Simulation summary

Crystal, Symmetry, Case, Method, Remark, Result
elementary step CH3CH2I* → C2H5* + I* on CO-covered Rh(111) with 9.9 preadsorbed CO per nm², -, supercell area of 1.01 nm², optB88-vdW//rev-vdW-DF2, the same calculation in rev-vdW-DF2 missed its lab check on clean surfaces' barriers; any barrier to entering the layer is left out, TS energy vs. gas-phase reactant -0.01 eV
β-trisilicon tetranitride, P63/m, "Cd_Si, charge -1, spin 1/2, about Cs symmetry, nucleus: N with 2 Si at 1.73 Å and 1 Cd at 2.14 Å, with the most spin", HSE06, -, ¹⁴N HFC principal value Aii (lowest in magnitude) -9.57 MHz; ¹⁴N HFC principal value Aii (second largest in magnitude) -10.4 MHz; principal ¹⁴N hyperfine coupling constant of largest magnitude 98.9 MHz; core-polarization contribution to the ¹⁴N isotropic hyperfine coupling constant -36.1 MHz
elementary step CH3OH* → CH3* + OH* on the Ru(10-15) surface precovered by para-cymene (0.6 per nm²), -, "1.69 nm² cell, cymene: p-cymene", rev-vdW-DF2, this method missed its lab check on clean surfaces' barriers; the search may have missed a lower arrangement of the layer, activation barrier relative to the adsorbed reactant 1.51 eV; reverse barrier referenced to the products adsorbed separately 2.87 eV; TS energy vs. gas-phase reactant 0.57 eV
θ-aluminium oxide, -, "V_Al, Al site type: 4 × O at mean 1.77 Å, spin polarization 3 μB at q = +2 and 2 μB at q = +1", DD-r²SCAN, the same atoms are lower as another defect; the spin is unsure, charge-state transition level (+2/+1) referenced to the VBM 1.15 eV; charge-state transition level (+2/+1) under the CBM 7.50 eV
Si-O bond cleavage in Si(OH)3-OH by H3PO4 in aqueous solution, -, "2 added explicit waters, c(etchant) = 1 mol/L, along the associative path", DLPNO-CCSD(T)/CBS//B3LYP-D4 plus ωB97M-V/SMD solvation, this method missed its lab check, maximum Gibbs energy rise from the reactants or any minimum to a later transition state at 25 °C 61.4 kJ mol⁻¹; base-10 logarithm of the per-bond Eyring rate in s⁻¹ at 25 °C and an etchant concentration of 1 mol L⁻¹ 2.0
aqueous [Ru(C10H12N2O8)(H2O)]⁻/[Ru(C10H12N2O8)(H2O)]²⁻ couple, -, "ligand, in any protonation state: ethylenediaminetetraacetate", PBE0-D3(BJ)/SMD//B3LYP-D4 with 12 explicit outer waters, the method's mean absolute error on like measurements is 0.19 V; a structure keeps a stray imaginary mode, standard potential E° vs. SHE -0.05 V
Si-for-Ti substitutional defect at the coincidence heterointerface between C54 TiSi2(001) and N-terminated wurtzite AlN(000-1), -, "one antisite atom per 0.79 nm², matched at 4:9 surface cells, rotated by 0.1°, AlN strained by 2.5% and 1.9%, with a the shortest axis and c the longest", r2SCAN, "this method missed its lab check; an idealized interface, with no sites tried inside the AlN; the fracture surfaces are metastable; may depend strongly on the coverage; the conductor would break within itself first; includes a transfer of charge that parted faces wouldn't have", "change in work of separation per antisite atom from the Rice–Wang model, antisite on the AlN fracture surface, negative for embrittlement -3.89 eV; areal change in work of separation, antisite atom on the AlN fracture surface -0.79 J m⁻²"
gas-phase addition MoO2(acac)2 + SiH4 → Mo(SiH3O)(acac)2(OH), -, acac: acetylacetonate, transition-state theory with Eckart tunneling on PW6B95-D3(BJ)//ωB97X-D3(BJ) (ωB97X-V for some structures), "not checked against measurements; needs a change of spin, so may be far slower; may be far slower at low pressure; a path in another spin may be far faster", "log10 k_HPL (singlet pathway, T = 100 °C, k in cm³/molecule/s) -30.3; log10 k_HPL (singlet pathway, T = 200 °C, k in cm³/molecule/s) -26.9; log10 k_HPL (singlet pathway, T = 300 °C, k in cm³/molecule/s) -24.7; log10 k_HPL (singlet pathway, T = 400 °C, k in cm³/molecule/s) -23.0"
yttrium aluminum garnet (Y3Al5O12), -, "Nb_Al, at the 16a Wyckoff position with 6 O nearest neighbours, average distance 1.92 Å", r²SCAN with HSE06 band edges, -, highest thermodynamically stable charge state 2 e
"Si(100)-(2×1), with one Br on each dimer atom", -, "etch step F2(g) → F (on a further Br) + F (on the site's neighbour Br), with the surface's Si-Br parted (the first reaction of F2 near the Si-Si back bond of (*Si)2SiBr2; once the site has reacted with 1 Br2), 1.18 nm² cell", HSE06-D3(BJ)//r²SCAN+rVV10 with a ωB97M-V cluster correction, not checked against measurements; includes the strain of a crowded layer; one ligand starts as a bridge to another atom, E_ads of the reactant (negative if bound) 0.33 eV; ΔE (separated reactants → product) -1.50 eV
"three-step thermal ALD of Mo5Si3 with MoCl4, Si2Cl6 and H2 pulses, in that order, on Si-terminated Mo5Si3(110)", -, "doses: 10 Pa for 2 s then 100 Pa for 10 s then 100 Pa for 10 s, with 5 s purges", a mean-field microkinetic model on r²SCAN+rVV10//rev-vdW-DF2 (worse than guessing on published processes), "this model missed its lab check; depends on steps whose barriers are unknown; some by-products' volatility is assumed; no growth of Mo5Si3, with solid MoCl2 favoured; that may be false, as this functional puts deposition too far uphill", net Mo gain per ALD cycle at a substrate temperature of 100 °C 0.00 atoms/nm²; net Si gain per ALD cycle at a substrate temperature of 100 °C 0.00 atoms/nm²
the reaction Hf(NH3)Br2* → HfBr2* + NH3* on Hf/N-terminated HfN(100), -, -, rev-vdW-DF2, this method puts whole depositions too far uphill, "reaction energy E_rxn, non-interacting separate adsorbates -0.08 eV"
elementary step Si3H8* → SiH3SiH2* + SiH3* over the Si termination of CoSi2(111) in the presence of preadsorbed cobalt (5.4 atoms/nm²), -, supercell area of 1.12 nm², RPBE//rev-vdW-DF2, not checked against measurements; a pose with a barely broken bond is lower; an adsorbed state may be short-lived; it may split as it lands, "reaction energy E_rxn, non-interacting separate adsorbates -2.24 eV"
near-interface oxygen vacancy in a-La2O3/a-HfO2, -, "5.4 Å from interface 1 in a-HfO2, coordinated by 3 Hf", HSE06, one site in one model; the glass itself may hold the carrier; this method missed its lab check; includes rebonding, mass-weighted displacement ΔQ between charge states 0 and -2 29.7 amu^½ Å
iridium monosilicide (IrSi), Pnma, "brittle cleavage parallel to the (010) crystallographic plane, structure type: MnP, cell edges: b < a < c, plane spacing at cut: 1.63 Å, termination: Ir + Si on both sides", r²SCAN+rVV10 on r²SCAN geometries, not checked against measurements; r2SCAN probably overstates the clean faces' magnetism, "relaxed cleavage energy (sum over both faces, 1×1 cell) 4.76 J m⁻²; unrelaxed work of separation (both surfaces combined) 5.30 J m⁻²; maximum traction under rigid separation (estimated at the r2SCAN peak-traction opening) 31.4 GPa"
single chromium atom on the (100) face of tungsten, -, -, transition-state theory on r²SCAN+rVV10, this method missed its lab check on barriers; functionals disagree on its spin; the slab's magnetism may be an artefact, per-path rate constant for hopping in the lowest-barrier direction at 25 °C 5.7 s⁻¹; per-path rate constant for hopping in the lowest-barrier direction at 100 °C 1400 s⁻¹; per-path rate constant for hopping in the lowest-barrier direction at 250 °C 780000 s⁻¹; per-path rate constant for hopping in the lowest-barrier direction at 400 °C 2.5e+07 s⁻¹
3C-SiC, F-43m, "Re on Si's site, charge +1, 2 unpaired electrons, no free-carrier scattering, 1e20 defects/cm³, 300 K, relaxation-time approximation", PBEsol (partly with r²SCAN force constants) + T-matrix and Boltzmann transport, the same calculation in r2SCAN missed its lab check on dopants that give free carriers; the defect's scattering is probably a little low; leaves out scattering by the defect's spin or reorientation, phonon frequency at 50% cumulative lattice thermal conductivity 6.2 THz; phonon MFP at 50% thermal conductivity accumulation 83 nm
clean Cu(111), -, "surface Cu atom (bonded to 9 Cu, and to Si of the adsorbate; level with the adsorbate-free surface's top heavy atom; one of 2 alike) beside the adsorbed product of the step SiH3* → SiH2* + H* (earlier: SiH4 dissociates at its bond to H), coverage = 1.14/nm2", r²SCAN+rVV10, the product may have lower forms, min. Cu-Cu bond distance 2.45 Å; longest Cu-Cu bond distance 2.64 Å; Cu–Si bond length to the adsorbate 2.27 Å
clean Ni(111), -, "ordered monolayer of the phosphonic acid C7H9O3P (R-PO(OH)2 → RPO3H* + ½ H2, R = benzyl), coverage 4.81 molecules nm⁻², 2 per surface cell", optB88-vdW on rev-vdW-DF2 geometries, not checked against measurements; uncertain by about 0.2 μB, spin moment change Δms of the FM slab on coating 0.2 μB per molecule
hydroxylated anatase TiO2(001) at a terminal OH coverage of 4.7 nm⁻², -, "surface O atom (bonded to 2 Ti, and to Si of the adsorbate; 0.9 Å below the adsorbate-free surface's top heavy atom) beside intact adsorbed SiH2Cl2, coverage = 0.78/nm2", r²SCAN on r²SCAN+rVV10 geometries, "the real surface's full reconstruction is left out; partly dissociated, with a bond stretched by over 18%", ground-state QTAIM charge of O -1.43 e; atoms-in-molecules (AIM) charge on O with the core vacancy present and its charge counted -0.87 e
tungsten monocarbide (WC), P-6m2, "isolated [0001] wire in vacuum, 1.59 nm in diameter,, 54-atom W27C27 repeat unit, axial transport at 300 K, atomic-sphere projection", r2SCAN, "magnetic here, unlike the bulk, perhaps spuriously; functionals differ widely on its moments", proportion of the total ballistic conductance G_bal on atoms with reduced coordination 64.0 %
monoclinic gallia, -, "C_O–Fe_Ga center, charge +1, spin 2, on the Ga site with 6 O at a mean 2.00 Å and the O site with 3 Ga at a mean 1.87 Å, about Cs symmetry, nucleus: O with 2 Ga at 1.84 to 1.95 Å and 1 Fe at 1.93 Å, 1.93 Å from the atom with the most spin, mean of 2 alike", r²SCAN on HSE06 geometries, may be spin-contaminated, CQ(¹⁷O) 3.89 MHz; site spin magnetisation (Voronoi-cell integration) 0.146 electrons
H-passivated Ge(111) (one H per top Ge atom) in which 2.4 H/nm² have been swapped for Cl, -, "reaction H(surface) + 1/2 Cl2(g) → Cl(surface) + 1/2 H2(g), 1.25 nm² supercell", RPBE//r²SCAN+rVV10, r2SCAN+rVV10 missed its lab check on metals, mean ΔE_rxn from zero up to this coverage -1.46 eV
titanium carbosilicide (Ti3SiC2), P63/mmc, "vacancy-assisted vanadium migration, replacing silicon, with a silicon-site vacancy as its partner", PBEsol on r²SCAN geometries, -, magnetic moment of V in the lowest-energy state 0 μ_B
S substituting for Si near the interface between Si3N4 and Si(001), -, "d_int = 3.3 Å (in Si, from interface #1)", TASK, one site in one model; shallow levels aren't counted, stable charge state at the Si VBM 2 e; stable charge q with the Fermi energy at the bottom of the Si conduction band 0.00 e
aluminium arsenide (AlAs), F-43m, "aluminum recoil atom, struck atom bonded to 4 As, 144 atoms per cell, 0 K, momentum transfer along [-1 -0.72 0.65], 11° off the direction to a bonded atom, As lying 2.4 Å downrange at a lateral offset of 0.5 Å", r²SCAN molecular dynamics, not checked against measurements, displacement threshold energy Ed for creating a stable defect of any kind 21.6 eV; displacement threshold energy Ed for creating a Frenkel pair of any atom 21.6 eV
HfZrO4, Pc, "La on Hf's site next to N on O's site, polar orthorhombic phase, Hf and Zr in alternate (001) planes, charge 0, at a 4-fold site of O, C1 symmetry, local vibrational mode: the only one, mainly a stretch of O-N", r2SCAN, "its lab check passed, but had no case like this; may lie within the host's longitudinal optical band", vibrational frequency in the harmonic approximation 813 cm⁻¹; localised-mode wavenumber in the harmonic approximation for ¹⁵N rather than ¹⁴N on the defect's N site 801 cm⁻¹; harmonic frequency ω with an O atom 1.52 Å away from the defect's N labeled as ¹⁸O instead of ¹⁶O 795 cm⁻¹
gaseous Se(OH)(OtBu)⁺, -, "doublet, cation of: (tert-butoxo)(hydroxo)selenium", ωB97X-D3(BJ), -, Se Hirshfeld charge 0.68 e; Hirshfeld charge on the OH ligand 0.07 e; Hirshfeld charge of the tert-butoxy group 0.25 e; Se Hirshfeld spin population 0.65; integrated spin density on the OH ligand (Hirshfeld partitioning) 0.14; Hirshfeld spin population on the tert-butoxide ligand 0.21
amorphous Ga-Zn-O with Ga:Zn = 1:1, -, "O atom (bonded to 3 Ga and 1 Zn at 1.83 to 2.21 Å), quenched structure 3, no defects", r²SCAN with semicore states, "such values missed their lab check; a learned potential made the glass; the sign means little, as η is near 1", ¹⁷O quadrupole coupling constant (C_Q) -3.02 MHz
amorphous Al2O3 film on amorphous InGaZn4O7, -, O atom (bonded to 3 Al at 1.77 to 1.85 Å; 1.6 Å into the amorphous Al2O3 from the interface) in a stack, r²SCAN ΔSCF on HSE06 geometries, atoms' shifts narrowly missed their lab check; one small model of the interface, O 1s binding energy shift relative to the average inside the amorphous Al2O3 -0.34 eV
zinc-blende GaAs, F-43m, "As on Ga's site next to C on As's site, charge +1, C3v symmetry", r2SCAN, -, "bond length r(C–As) at the defect centre (64-site cell, one-point Brillouin-zone sampling) 2.023 Å; net spin magnetic moment 0 μ_B"
Nd-doped wurtzite GaN with Nd on 33.3% of cation sites, -, "zero pressure, one Ga32Nd16N48 SQS, single-domain state", HSE06, not checked against measurements, "piezoelectric coefficient e33 1.28 C m⁻²; piezoelectric coefficient e31 -0.75 C m⁻²; piezoelectric coefficient e15 -0.43 C m⁻²; clamped-film piezoelectric coefficient e31,f -1.37 C m⁻²"